AgAl2Sc6 [P42/mnm, no. 136] was studied in r2SCAN meta-GGA, where its states at the Fermi level per eV per atom of its element (Sc 3d) equals 1.05, its states at the Fermi level per eV per atom of its element (Ag 4d) equals 0.077 and its states at the Fermi level per eV per atom of its element (Al 3p) equals 0.24. Within r2SCAN+rVV10, Na3Ce3InS8 [R-3m] is found to have a states at the Fermi level per eV per atom of its element (Ce 5d) of 0.012, a states at the Fermi level per eV per atom of its element (Ce 4f) of 4.91, a states at the Fermi level per eV per atom of its element (In 5s) of 0.001, a states at the Fermi level per eV per atom of its element (In 5p) of 0.001 and a states at the Fermi level per eV per atom of its element (S 3p) of 0.006. La3Pd2PtSn3 [P-62m, no. 189] was studied in r2SCAN meta-GGA, where its states at the Fermi level per eV per atom of its element (La 5d) equals 0.32, its states at the Fermi level per eV per atom of its element (La 4f) equals 0.026, its states at the Fermi level per eV per atom of its element (Pd 4d) equals 0.078, its states at the Fermi level per eV per atom of its element (Pt 5d) equals 0.11, its states at the Fermi level per eV per atom of its element (Sn 5s) equals 0.023 and its states at the Fermi level per eV per atom of its element (Sn 5p) equals 0.13. Ir3Mn [I4/mmm, no. 139] was studied in r2SCAN meta-GGA, where its states at the Fermi level per eV per atom of its element (Mn 3d) equals 0.62 and its states at the Fermi level per eV per atom of its element (Ir 5d) equals 0.87. In4ScSr3 [P4/mmm, no. 123] was studied in r2SCAN meta-GGA, where its states at the Fermi level per eV per atom of its element (Sr 4d) equals 0.40, its states at the Fermi level per eV per atom of its element (Sc 3d) equals 0.93, its states at the Fermi level per eV per atom of its element (In 5s) equals 0.039 and its states at the Fermi level per eV per atom of its element (In 5p) equals 0.50. MoFeNiPt [I-4m2] was studied in r2SCAN meta-GGA, where its states at the Fermi level per eV per atom of its element (Mo 4d) equals 1.17, its states at the Fermi level per eV per atom of its element (Fe 3d) equals 0.55, its states at the Fermi level per eV per atom of its element (Ni 3d) equals 0.62 and its states at the Fermi level per eV per atom of its element (Pt 5d) equals 0.30. Co2La6Zn [Immm, no. 71] was studied in r2SCAN meta-GGA, where its states at the Fermi level per eV per atom of its element (La 5d) equals 0.79, its states at the Fermi level per eV per atom of its element (La 4f) equals 0.083, its states at the Fermi level per eV per atom of its element (Co 3d) equals 0.45 and its states at the Fermi level per eV per atom of its element (Zn 3d) equals 0.010. MnSc6Zn5 [Immm, no. 71] was studied in r2SCAN meta-GGA, where its states at the Fermi level per eV per atom of its element (Sc 3d) equals 1.17, its states at the Fermi level per eV per atom of its element (Mn 3d) equals 0.94 and its states at the Fermi level per eV per atom of its element (Zn 3d) equals 0.020. Au5Ta [P4/mmm, no. 123] was studied in r2SCAN meta-GGA, where its states at the Fermi level per eV per atom of its element (Ta 5d) equals 1.09 and its states at the Fermi level per eV per atom of its element (Au 5d) equals 0.12. Within r2SCAN meta-GGA, Si3Y5 [I4/mcm, no. 140] is found to have a states at the Fermi level per eV per atom of its element (Y 4d) of 0.87 and a states at the Fermi level per eV per atom of its element (Si 3p) of 0.11. DyFeGe2 [P21/m] was studied in r2SCAN meta-GGA, where its states at the Fermi level per eV per atom of its element (Dy 5d) equals 0.48, its states at the Fermi level per eV per atom of its element (Fe 3d) equals 0.81, its states at the Fermi level per eV per atom of its element (Ge 4s) equals 0.031 and its states at the Fermi level per eV per atom of its element (Ge 4p) equals 0.21. Ag3Cs4F12Sr [Im-3m, no. 229] was studied in r2SCAN meta-GGA, where its states at the Fermi level per eV per atom of its element (Ag 4d) equals 0.47, its states at the Fermi level per eV per atom of its element (Sr 4d) equals 0.010 and its states at the Fermi level per eV per atom of its element (F 2p) equals 0.076. Within r2SCAN meta-GGA, Al4Pd6Sr [P-6m2, no. 187] is found to have a states at the Fermi level per eV per atom of its element (Sr 4d) of 0.55, a states at the Fermi level per eV per atom of its element (Pd 4d) of 0.20 and a states at the Fermi level per eV per atom of its element (Al 3p) of 0.42. Within r2SCAN meta-GGA, IrPd2Y4 [R-3m, no. 166] is found to have a states at the Fermi level per eV per atom of its element (Y 4d) of 0.42, a states at the Fermi level per eV per atom of its element (Ir 5d) of 0.17 and a states at the Fermi level per eV per atom of its element (Pd 4d) of 0.11. Au6GaZn8 [R-3, no. 148] was studied in r2SCAN meta-GGA, where its states at the Fermi level per eV per atom of its element (Au 5d) equals 0.053, its states at the Fermi level per eV per atom of its element (Zn 3d) equals 0.006, its states at the Fermi level per eV per atom of its element (Ga 4s) equals 0.074 and its states at the Fermi level per eV per atom of its element (Ga 4p) equals 0.44. Within r2SCAN meta-GGA, Mn2Ge [P-62m] is found to have a states at the Fermi level per eV per atom of its element (Mn 3d) of 0.53, a states at the Fermi level per eV per atom of its element (Ge 4s) of 0.023 and a states at the Fermi level per eV per atom of its element (Ge 4p) of 0.12.